Simulation summary

## Sr5CaIr4O18 (P1)
HSE06 results
calculated band gap: 2.16 eV